DFT results

SnTi3O8 (Cmmm) / DFT (PBEsol) / volumetric mass density: 4.990 g/cm^3 / nearest-neighbor distance averaged over all atoms: 1.959 Å / lattice constant a: 6.562 Å / b-axis lattice constant: 6.567 Å / lattice constant c: 6.029 Å / average distance from the Sn site to its 6 nearest neighbors: 2.059 Å
ordered W0.5Mo0.5O2 (P-6m2, no. 187), +0.5% axial strain in the [1-100] direction / DFT-LDA / strain energy: 0.399 meV atom⁻¹ / axial stress under uniaxial loading (tensile positive): 2.371 GPa
GeSi2 (Imm2, no. 44), under an applied pressure of 0.5 GPa / r2SCAN meta-GGA / atomic volume: 20.8 Å³ per atom
SnSi2C3 (Cmc21) / PET-OMAD-S (machine-learned potential) / Hill-averaged shear modulus G_H: 134.8 GPa / VRH Young's modulus: 324.9 GPa / Hill-averaged Poisson ratio: 0.206 / empirical-model Hv: 20.35 GPa / longitudinal acoustic velocity (polycrystalline average): 8.618 km s⁻¹ / polycrystalline shear wave velocity: 5.246 km s⁻¹